Simulation summary

Within PBE+D3(BJ), NbW3S8 [P-6m2, No. 187] (under 0.5 GPa pressure) is found to have a lattice constant a of 3.183 Å, a lattice constant c of 23.93 Å, a density of 7.123 g/cm³, a mean distance to the nearest neighbour of 2.419 Å, a shortest distance from W to its first shell of neighbours of 2.412 Å and a longest distance from W to its first shell of neighbours of 2.412 Å.

Al2SeS [P-6m2] was studied in PBE+D3, where its lowest optical phonon at the zone centre (negative if imaginary) equals 25.14 cm⁻¹.